Kr (Fm-3m) (under an applied pressure of 8 GPa) was studied in HSE06+D3, where its lattice constant a equals 4.879 Å, its density equals 4.792 g/cm³, its mean distance to the nearest neighbour equals 3.450 Å and its shortest distance from Kr to another atom equals 3.450 Å. In the lab, Kr (solid, Fm-3m) at ambient pressure shows a density of 2.801 g/cm³ (115.76 K, solid at melting point).